[r2SCAN] Cd3Zn4SSe6 in Cm, +1.5% uniaxial deformation along [010]: orientationally averaged effective hole mass (harmonic average) = 0.317 m0, strain-induced change in total energy = 1.001 meV per atom, axial stress under uniaxial loading (tensile positive) = 0.936 GPa
[PBEsol] ordered In0.75Ga0.25P in Amm2: orientationally averaged effective hole mass (harmonic average) = 0.141 m0